{"compound": "BeMgTe2", "space_group": "I-42d, tetragonal", "method": "AFQMC on cohesion (against r2SCAN+rVV10)", "correction by AFQMC to the cohesive energy [eV per atom]": -0.15}
{"compound": "HgCs2S2", "space_group": "I4/mmm, tetragonal", "method": "AFQMC on cohesion (against r2SCAN+rVV10)", "correction by AFQMC to the cohesive energy [eV per atom]": -0.08}
{"compound": "AlGaP2", "space_group": "P-4m2, tetragonal", "method": "AFQMC on cohesion (against r2SCAN)", "correction by AFQMC to the cohesive energy [eV per atom]": 0.10}
{"compound": "CaZn3O4", "space_group": "Cm", "method": "AFQMC on cohesion (against r2SCAN)", "correction by AFQMC to the cohesive energy [eV per atom]": -0.06}
{"compound": "zinc-blende GeSi", "space_group": "F-43m", "method": "AFQMC on cohesion (against r2SCAN+rVV10)", "correction by AFQMC to the cohesive energy [eV per atom]": -0.05}
{"compound": "AlBe4O4N", "space_group": "R-3m, rhombohedral", "method": "AFQMC on cohesion (against r2SCAN)", "correction by AFQMC to the cohesive energy [eV per atom]": -0.11}
{"compound": "GaZnON", "space_group": "Pmc21, orthorhombic", "method": "AFQMC on cohesion (against r2SCAN)", "correction by AFQMC to the cohesive energy [eV per atom]": 0.05}
{"compound": "ruthenium tetraboride (RuB4)", "space_group": "P42/nmc, tetragonal", "method": "AFQMC on cohesion (against r2SCAN)", "correction by AFQMC to the cohesive energy [eV per atom]": -0.04}
{"compound": "Mg2AsN3", "space_group": "Cmc21, orthorhombic", "method": "AFQMC on cohesion (against r2SCAN)", "correction by AFQMC to the cohesive energy [eV per atom]": 0.04}
{"compound": "spinel zirconium(IV) nitride", "method": "AFQMC on cohesion (against r2SCAN)", "correction by AFQMC to the cohesive energy [eV per atom]": 0.21}
{"compound": "Be4LiP3", "space_group": "Cm, monoclinic", "method": "AFQMC on cohesion (against r2SCAN)", "correction by AFQMC to the cohesive energy [eV per atom]": -0.06}
{"compound": "BeCN2", "space_group": "Cmc21, orthorhombic", "method": "AFQMC on cohesion (against r2SCAN)", "correction by AFQMC to the cohesive energy [eV per atom]": -0.09}